SCAN predicts that Bi2InGaO6 [P-6m2] has a m_e* of 0.39 m₀.
DFT (LDA) predicts that a sheet of HfTiS6 has a m_e* of 0.49 m₀.
RPBE predicts that anatase TiO2 [I41/amd] (+1% biaxial strain in the (110) plane, other dimensions held) has a m_e* of 0.63 m₀. As measured, unstrained TiO2 (anatase, I41/amd) has an electron mass of 1 m_e (smallest effective mass, slightly oxygen-deficient).
DFT-PBE gives NaSrLaTeO6 [F-43m, no. 216] (remark: doubtful) a m_e* of 2.45 m₀.
GLLB-SC predicts that rhombohedral Al4C3 [R-3m] (-1.6% biaxial strain in the (0001) plane) has a m_e* of 0.38 m₀.
DFT-PBEsol gives Sc3In2N5 [C2/m] (remark: doubtful: the differences between the cells may be largely numerical noise or rounding) a m_e* of 0.50 m₀.
AM05 gives Zn3CdSn2O8 [Pm, no. 6] ([001] axis strained by -3.6%, remaining dimensions unchanged) a m_e* of 0.17 m₀.
SCAN gives Al2CS [P3m1, no. 156] ((11-20)-plane biaxial strain: -0.8%) a m_e* of 0.38 m₀.
LDA+U gives ZnSnO3 [R32] (at 5 GPa) a m_e* of 0.21 m₀.
DFT-PBE predicts that SnSi3O8 [C2/m, no. 12] ((010)-plane biaxial strain: -2%) has a m_e* of 0.36 m₀.
DFT-PBEsol predicts that HgZn3S4 [P3m1, no. 156] ((0001)-plane biaxial strain: -0.75%) has a m_e* of 0.11 m₀.
DFT-PBEsol predicts that InGaAl2P4 [R3m, no. 160] (uniaxial strain ∥ [0001]: +1.5%) has a m_e* of 0.33 m₀.